1. bare W(110), reaction HfCp(NMe2)3 → C11H22HfN3* + H* (by C-H scission; HfCp(NMe2)3 = (cyclopentadienyl)tris(dimethylamido)hafnium) at a full inhibitor layer of trichloro(propyl)silane (bound by Si(nPr)Cl3 → SiC3H7* + 3 Cl*; 1.3 per nm²), 1.48 nm² cell: r2SCAN+rVV10 (remark: not checked against measurements; the inhibitors move aside, over an unknown barrier) transition-state energy (relative to the separated reactants) -0.45 eV, activation barrier (from the adsorbed state) 0.56 eV, shift of the transition-state energy by the inhibitor (inhibited less uninhibited surface, each at its best site) 2.76 eV, reaction energy (from the separated reactants to the adsorbed products) -1.57 eV
2. gas-phase electron-impact dissociative ionization BiI + e⁻ → Bi⁺ + I + 2e⁻: B2GP-PLYP-D3(BJ)//ωB97X-D3(BJ) (remark: not checked against measurements; an atom's spin-orbit lowering may be too small) thermochemical threshold energy at 0 K 9.40 eV
3. gaseous CF3OH, name: trifluoromethanol: CCSD(T)//ωB97X-D3(BJ) (remark: not checked against measurements) adiabatic electron affinity (the anion is in loosely held pieces) 0.64 eV, anion vertical detachment energy (the anion is in loosely held pieces) 2.90 eV
4. a-In–Ga–Zn–O with cation ratio In:Ga:Zn = 1:1:4, O atom (bonded to 1 Ga and 2 Zn; to 1 Ga and 3 Zn without the defect; 3.00 Å from the defect) at an O vacancy holding one H (charge +1; as H on metal; the missing O was bonded to 1 Ga and 2 Zn; nearest metals Zn at 1.9 Å, Ga at 1.9 Å, Zn at 2.3 Å, Zn at 3.5 Å and In at 3.6 Å): LAK on r2SCAN geometries (remark: such values missed their lab check; a learned potential made the glass) quadrupole coupling C_Q of ¹⁷O 2.33 MHz
5. anatase titanium(IV) oxide in I4₁/amd, nickel interstitial defect, atoms exchanged with reservoirs of the pure elements: rev-vdW-DF2 with HSE06 band edges (remark: a lower state may be missing; not checked against measurements) formation energy with Fermi level in mid gap -0.79 eV, most stable charge with Fermi level in mid gap 2 e
6. amorphous sp²-bonded BN, one He atom, at one cell's bottleneck, in a ring of 7 B and 7 N atoms, centred 1.7 Å from the nearest atom of the undisturbed glass, closest contact He to N 2.19 Å: r2SCAN+rVV10 (remark: not checked against measurements; the glass is a bond-switching model) barrier to permeation (highest point of the easiest path through the glass, relative to the free gas) 1.04 eV, barrier to diffusion (highest point of the easiest path through the glass, relative to the lowest site) 1.10 eV, zero-point correction to the barrier to permeation 0.06 eV
7. diamond-cubic Ge in Fd-3m, As on Ge's site: r2SCAN with HSE06 band edges + a hydrogenic model with r2SCAN's band mass (remark: an unsure finite-size correction; spin-orbit coupling matters here, and is left out; too shallow, from the light mass at Γ; not converged with the cell's size; this method missed its lab check) transition level above valence band (+1/0) 0.76 eV, transition level below conduction band (+1/0) 0.00 eV [lab value: Ge (diamond, Fd-3m): defect level below the conduction band = 0.014 eV (for As, donor)]
8. a-In-Ga-O (cation ratio In:Ga = 1:5), Ga atom (neighbours O at 1.83, 1.91 and 1.91 Å; nearest metal Ga at 3.04 Å; 1.8 Å from the defect) with the most spin in its sphere at an O vacancy (charge +1; the missing O was bonded to 3 Ga; nearest metals Ga at 1.8 Å, Ga at 1.8 Å, Ga at 2.1 Å, Ga at 3.6 Å and Ga at 3.7 Å): HSE06 on r2SCAN geometries (remark: not checked against measurements; a learned potential made the glass; this method's Ga and In couplings were 30 to 70% too small in two measured radicals; the isotropic part lacks core polarization; this form is never the stable one in HSE06) isotropic ⁶⁹Ga hyperfine coupling 2559 MHz, principal ⁶⁹Ga hyperfine value (smallest in size) 2489 MHz, principal ⁶⁹Ga hyperfine value (middle in size) 2492 MHz, principal ⁶⁹Ga hyperfine value (largest in size) 2695 MHz
9. low-density amorphous InGaZnO₄ (5.24 g/cm³), O atom (bonded to 4 In; 3.81 Å from the defect) at an O vacancy holding one H (charge -1; as H on metal; the missing O was bonded to 1 In and 2 Zn; nearest metals Zn at 1.9 Å, In at 2.4 Å, Zn at 2.8 Å, Ga at 3.2 Å and Ga at 3.4 Å): HSE06 on r2SCAN geometries (remark: such values missed their lab check; a learned potential made the glass; metals trap two of the electrons, and in HSE06 such forms are almost never as stable as charge +1; the sign means little, as η is near 1) quadrupole coupling C_Q of ¹⁷O 2.65 MHz
10. a-In–Ga–Zn–O with cation ratio In:Ga:Zn = 5:1:6, O atom (bonded to 4 In; 3.90 Å from the defect) at interstitial H (charge -1; as a hydroxyl; nearest metals In at 2.6 Å, In at 2.7 Å, In at 2.7 Å, Zn at 2.8 Å and Ga at 2.9 Å): r²SCAN (remark: not checked against measurements; a learned potential made the glass; metals trap two of the electrons, and in HSE06 such forms are almost never as stable as charge +1; includes a lasting rearrangement of the glass; without the cell's charged background, about 0.2 eV higher per unit of positive charge; with the core hole its sign may differ) initial-state O 1s binding-energy shift (relative to its element's mean in the defect-free film) 0.13 eV, initial-state O 1s binding-energy shift (relative to the same atom without the defect) 0.06 eV
11. two-atom system of uncharged Na and Nb in free space, spin treatment: unrestricted, state: lowest found: scalar-relativistic r2SCAN net number of unpaired spins (2.2 Å apart) 6, net number of unpaired spins (2.4 Å apart) 6
12. aqueous cleavage of the Si-O bond of Si-OH at a corner of the cube Si8O12, whose other corners bear H (a cluster model of SiO2) by HF with H3O⁺, reactants plus 3 explicit H2O, preformed etchant complex conc. 1 M, associative mechanism, alt. to lowest path found: r2SCAN-D4/SMD//B3LYP-D4 (remark: this method missed its lab check) Gibbs energy barrier at 25 °C (largest rise from the reactants or any minimum reached first) 84.1 kJ/mol
13. the δ-Ni2Si(010) / 4 atomic planes of hcp Ru(0001) / δ-Ni2Si(010) junction, listed from the bottom up, matched at 2:11:2 surface cells, strained by up to 2.3%, each crystal's close-packed rows turned from the last one's by 1° then 1°: r2SCAN + Landauer transport (remark: this method missed its lab check on sharp joins of pure metals; an idealized interface) specific resistance 2.25 fΩ m², mean electron reflection probability 59.8 %, Landauer conductance per area 0.2654 ×10¹⁵ S/m²
14. hydroxylated monoclinic HfO2(-111), with 2.3 terminal OH and 2.3 bridging OH per nm², surface Hf atom (bonded to 6 O, and to N of the adsorbate; 1.5 Å below the adsorbate-free surface's top heavy atom) beside intact adsorbed SiMe2(NMe2)2, coverage 0.76 per nm²: r2SCAN+rVV10 shortest bond length Hf-O 2.08 Å, longest bond length Hf-O 2.22 Å, bond length Hf-N (to the adsorbate) 2.63 Å
15. ZrO₂(-111) (monoclinic, clean surface), F atom (in F5W; bonded to W, and to Zr of the surface; F-W 2.08 Å, F-surface Zr 2.14 Å) of reacted WF6 (split into F5W (on O and Zr) and F (on Zr)), adsorbate coverage of 0.75 per nm²: PBEsol ΔSCF on r2SCAN+rVV10 geometries (remark: not checked against measurements; other products may be lower) core-level F 1s binding-energy shift (relative to F bonded to W in gaseous WF6) -3.33 eV
16. hexagonal lanthanum sesquioxide in P-3m1, pair made of an oxygen vacancy and an oxygen vacancy, charge +1, spin 1/2, on the O site with 6 La at a mean 2.73 Å and the O site with 4 La at a mean 2.39 Å, about Cs symmetry, nucleus: La with 6 O at 2.32 to 2.76 Å, 6.82 Å from the atom with the most spin, mean of 2 alike: r2SCAN on HSE06 geometries (remark: hardly checked against measurements for such a metal; the orbital term is left out, and may be large; the isotropic part lacks core polarization) isotropic ¹³⁹La hyperfine coupling a 158 MHz, axial ¹³⁹La hyperfine coupling b (A∥ = a + 2b) 19.5 MHz